Simulation summary

crystal  symmetry  system  theory  result
GaAlNAs  P3m1  Ge substituting for As, 1 in 9  vdW-DF-cx  density of states within about 0.4 eV of the Fermi energy 0.159 states/eV per atom
B1 La1 N1 Ni1(100) slab  P4/nmm  film 3.8 angstroms in thickness  DFT-PBE  surface energy γ 1.41 J/m2